Computed values

formula, case, functional, remark, result
low-density a-InGaZnO4 (ρ = 4.75 g/cm³), "Zn atom (bonded to 4 O at 1.99 to 2.13 Å), sample 7, generated by quenching, no defect introduced", LAK on r2SCAN geometries, "such values missed their lab check; a learned potential made the glass; the sign means little, as η is near 1", nuclear quadrupole coupling constant C_Q of ⁶⁷Zn -15.6 MHz
α-quartz SiO2(0001) with a geminal silanol density of 9.7 nm⁻², surface Si atom (bonded to 4 O; 2.8 Å below the surface's top heavy atom; one of 7 alike), r2SCAN ΔSCF on r2SCAN+rVV10 geometries, "its lab check passed, but had no case like this", vacuum-referenced Si 2p3/2 core-level binding energy calibrated against one experimental peak 108.73 eV; Si 2p3/2 CLS relative to the substrate component 0.04 eV; Si 2p3/2 BE shift from the substrate line (initial-state part only) -0.03 eV; final-state term of ΔEB(Si 2p3/2) relative to the substrate peak 0.07 eV